Computed values

Crystal & Space group & Case & Functional & Volume [Å³ per atom] \\
\hline
hafnium tantalum niobium carbide HfTa2NbC4 & Cm, No. 8 & -2.25% biaxial strain in the (001) plane & DFT-LDA & 10.7 \\